First-principles data

We ran DFT-PBEsol on Zn/Mo co-substituted wurtzite AlN with cation-site fractions of 12.5% Zn and 4.17% Mo (fully relaxed, single Al₄₀Zn₆Mo₂N₄₈ SQS, single domain) (remark: the same calculation in r2SCAN+rVV10 missed its lab check; the gap is narrow, which makes responses unsure) and found that its piezoelectric modulus d33 is 7.9 pm/V, its piezoelectric modulus d31 is -3.1 pm/V, its piezoelectric modulus d15 is -3.2 pm/V and its substrate-clamped piezoelectric response d33,f along c is 5.63 pm/V.

When La-doped wurtzite Al₀.₆₇Sc₀.₃₃N with La on 2.08% of cation sites (fully relaxed, single Al₃₁Sc₁₆LaN₄₈ SQS, single domain) is calculated with DFT (LDA) (remark: the same calculation in r2SCAN+rVV10 missed its lab check), the piezoelectric modulus d33 is 30.6 pm/V, the piezoelectric modulus d31 is -11.2 pm/V, the piezoelectric modulus d15 is -3.4 pm/V and the substrate-clamped piezoelectric response d33,f along c is 14.46 pm/V.

When wurtzite GaN with Sr on 25% of the cation sites and Zr on 25% of the cation sites (stress-free, one quasi-random Ga24Sr12Zr12N48 cell, single domain) is calculated with r²SCAN+rVV10 (remark: this method missed its lab check), the piezoelectric modulus d33 is 19.8 pm/V, the piezoelectric modulus d31 is -7.3 pm/V, the piezoelectric modulus d15 is -6.7 pm/V and the substrate-clamped piezoelectric response d33,f along c is 10.89 pm/V.

When Hf₀.₅Zr₀.₅O₂ (Pca2₁) doped with Ti at 6.25% of the cation sublattice (zero stress, single Hf₁₅Zr₁₅Ti₂O₆₄ SQS, single domain, axis 1 ∥ long axis, axis 3 ∥ P (fluorite reference)) is calculated with DFT-HSE06 (remark: not checked against measurements), the piezoelectric modulus d33 is -2.2 pm/V, the piezoelectric modulus d31 is -9.2 pm/V, the piezoelectric modulus d32 is -2.2 pm/V, the piezoelectric modulus d15 is -7.9 pm/V, the piezoelectric modulus d24 is 5.8 pm/V and the substrate-clamped piezoelectric response d33,f along c is -4.46 pm/V.